Calculated properties

| compound | symmetry | theory | density [g/cm³] | states at Fermi level [per eV per atom] |
|---|---|---|---|---|
| BaCuSb | P-6m2 | DFT (PBEsol) | 6.39 | 0.16 |